DFT results

We ran ωB97M-V/C-PCM//B3LYP-D4 on Ge-O bond breaking by F⁻(aq) in GeO modeled as a Ge(OH)-OGeOH cluster (plus 3 explicit H2O, etchant conc. 1 M, proceeding associatively) (remark: this method missed its lab check) and found that its reactant-complex free energy at 25 °C, referenced to the free reactants is 23.1 kJ mol⁻¹, its ΔG of the first intermediate (adduct) vs. separated reactants at 25 °C is -0.4 kJ mol⁻¹, its Gibbs free energy of TS2 (2 H transfers) relative to the separated reactants at 25 °C is 18.2 kJ mol⁻¹, its relative Gibbs energy of the adduct INT2 (25 °C, separated reactants as zero) is -2.3 kJ mol⁻¹, its Gibbs free energy change at 25 °C from the separated reactants to the third transition state (2 H transfers) is 12.8 kJ mol⁻¹ and its relative free energy ΔG of the adduct INT3 at 25 °C with the separated reactants as reference is 0.6 kJ mol⁻¹.
When the oxidation of the In–P bond in the InP cluster model In(OH)2(H2O)-PH2 by H2O2 in aqueous solution (4 more waters included explicitly, 1 mol dm⁻³ etchant, oxidation proceeds stepwise) is calculated with ωB97M-V/SMD//B3LYP-D4 (remark: this method missed its lab check; includes the metal's uptake of water; the metal may hold too few waters), the reactant-complex free energy at 25 °C, referenced to the free reactants is -15.3 kJ mol⁻¹, the ΔG(INT1) relative to the separated reactants, bond intact and no new ligand but water on the metal after oxidant cleavage, 25 °C is -332.6 kJ mol⁻¹, the Gibbs free energy of TS2 (2 H transfers) relative to the separated reactants at 25 °C is -301.5 kJ mol⁻¹, the ΔG(Int2) relative to separated reactants at 25 °C, with intact bond and no new group except water on the metal following oxidant splitting is -303.8 kJ mol⁻¹, the G_rel of the 3rd TS (In-P bond-breaking step, T = 25 °C, zero at isolated reactants) is -300.7 kJ mol⁻¹ and the Gibbs energy ΔG of the post-reactive complex relative to the reactants at infinite separation (25 °C) is -423.6 kJ mol⁻¹.
We ran LC-ωPBE-D3(BJ)/SMD//B3LYP-D4 on the aqueous cleavage of the Si-N bond of SiH(OH)2-NHSiH3 (a cluster model of silicon nitride) by HF with HCl (3 further explicit waters, etchant at 1 mol/L, its parts already together, associative path) (remark: this method missed its lab check) and found that its reactant-complex free energy at 25 °C, referenced to the free reactants is 7.1 kJ mol⁻¹, its Gibbs energy of activation for TS1 measured from the separated reactants (Si-F formation and H transfer, 25 °C) is 27.0 kJ mol⁻¹, its Gibbs free energy change for forming the intermediate adduct from the separated reactants at 25 °C is -25.3 kJ mol⁻¹, its G(TS2) − G(separated reactants) for the Si–N bond-breaking step at 25 °C is -13.9 kJ mol⁻¹ and its Gibbs energy ΔG of the post-reactive complex relative to the reactants at infinite separation (25 °C) is -71.4 kJ mol⁻¹.
We ran LC-ωPBE-D3(BJ)/SMD//B3LYP-D4 on the aqueous cleavage of the B-O bond of [BF3-OSiH3]⁻ (a cluster model of borosilicate glass) by acid hydrolysis with H3O⁺ (3 further explicit waters, etchant at 1 mol/L, direct path with no adduct) (remark: this method missed its lab check) and found that its reactant-complex free energy at 25 °C, referenced to the free reactants is 22.7 kJ mol⁻¹, its TS Gibbs energy relative to the separated reactants at 25 °C (B-O formation, B-O rupture, H transfer) is 117.5 kJ mol⁻¹ and its Gibbs energy ΔG of the post-reactive complex relative to the reactants at infinite separation (25 °C) is 30.2 kJ mol⁻¹.
When the aqueous cleavage of the Si-H bond of SiH(NH2)2-H (a cluster model of hydrogen-rich nitride or polysilazane) by HF (plus 3 explicit H2O, etchant conc. 1 M, proceeding associatively) is calculated with PBE0-D3(BJ)/SMD//B3LYP-D4 (remark: this method missed its lab check), the reactant-complex free energy at 25 °C, referenced to the free reactants is 4.1 kJ mol⁻¹, the ΔG‡(TS1) vs. separated reactants (Si–F formation, 25 °C) is 19.4 kJ mol⁻¹, the ΔG of the first intermediate (adduct) vs. separated reactants at 25 °C is -47.5 kJ mol⁻¹, the ΔG(TS2) vs. separated reactants (Si–O formation, 2 H transfers, 25 °C) is 19.6 kJ mol⁻¹, the relative Gibbs energy of the adduct INT2 (25 °C, separated reactants as zero) is -65.6 kJ mol⁻¹ and the Gibbs energy of the third transition state relative to the separated reactants, Si-H breaks and H transfer, 25 °C is 15.0 kJ mol⁻¹.
We ran PBE0-D3(BJ)/SMD//B3LYP-D4 on the cleavage of the In–P bond by aqueous OH⁻ in the In(OH)2(H2O)-PH2 cluster model of InP (+1 explicit H2O, [etchant] = 1 M, hydrolytic route) (remark: this method missed its lab check; includes the metal's uptake of water; the metal may hold too few waters; with so few waters the separated reactants lie too high, so the etchant seems too reactive) and found that its reactant-complex free energy at 25 °C, referenced to the free reactants is -54.2 kJ mol⁻¹, its Gibbs free energy of the 1st TS referenced to reactants at infinite separation, In–P bond cleavage, T = 25 °C is 58.8 kJ mol⁻¹, its intermediate Gibbs energy measured from the separated reactants, with the bond broken and no new group other than water on the metal, 25 °C is 47.4 kJ mol⁻¹, its G(TS2) − G(separated reactants) for H transfer at 25 °C is 47.8 kJ mol⁻¹ and its Gibbs energy ΔG of the post-reactive complex relative to the reactants at infinite separation (25 °C) is -15.2 kJ mol⁻¹.
When the cleavage of the Si–O bond by aqueous OH⁻ in the Si(OH)F2-OSiH3 cluster model of SiO2 (plus 6 explicit H2O, etchant conc. 1 M, proceeding associatively) is calculated with ωB97M-V/C-PCM//B3LYP-D4 (remark: this method missed its lab check), the reactant-complex free energy at 25 °C, referenced to the free reactants is -36.3 kJ mol⁻¹, the ΔG‡(TS1) vs. separated reactants (Si–O formation, 25 °C) is 0.0 kJ mol⁻¹, the ΔG of the first intermediate (adduct) vs. separated reactants at 25 °C is -2.7 kJ mol⁻¹, the Gibbs free energy of TS2 (3 H transfers) relative to the separated reactants at 25 °C is 9.9 kJ mol⁻¹, the relative Gibbs energy of the adduct INT2 (25 °C, separated reactants as zero) is -58.0 kJ mol⁻¹ and the G_rel of the 3rd TS (Si-O bond-breaking step, T = 25 °C, zero at isolated reactants) is 2.4 kJ mol⁻¹.
When the SiF3-NHSiH3 + HF reaction in water (Si–N bond breaking, silicon nitride cluster model) (no extra explicit waters, [etchant] = 1 mol/L, by an associative mechanism) is calculated with ωB97M-V/SMD//B3LYP-D4 (remark: this method missed its lab check), the reactant-complex free energy at 25 °C, referenced to the free reactants is 23.1 kJ mol⁻¹, the Gibbs energy of activation for TS1 measured from the separated reactants (Si-F formation and H transfer, 25 °C) is 82.3 kJ mol⁻¹, the Gibbs free energy change for forming the intermediate adduct from the separated reactants at 25 °C is -51.7 kJ mol⁻¹ and the Gibbs energy ΔG of the post-reactive complex relative to the reactants at infinite separation (25 °C) is -14.8 kJ mol⁻¹.